Computed values

RPBE//r2SCAN+rVV10 run on bare InP(110) surface, neutral Si atom on P's site, 1.47 nm² simulation cell (remark: r2SCAN+rVV10 missed its lab check) finished: ΔE_seg(L6→L1, the top layer), negative for favourable segregation = -0.21 eV, total-energy difference E_2nd layer − E_6th layer = -0.06 eV, E(layer 3) − E(layer 6) = 0.02 eV, energy of the atom in the fourth layer relative to the sixth layer = -0.02 eV
rev-vdW-DF2 run on amine-functionalized monoclinic HfO2(001) (3.8 bridging NH2 per nm², 3.8 bridging OH per nm²), band of the bend of OH bonded to two Hf and Mo (the higher in wavenumber of 2 such; one mode per cell) at the reacting site after the step N-H* + MoO2Cl2 → N-MoO2Cl* + HCl, slab model with a cell area of 1.1 nm² (remark: not checked against measurements; the product may have lower forms) finished: surface-normal component of the infrared intensity per cell = 0.5 km/mol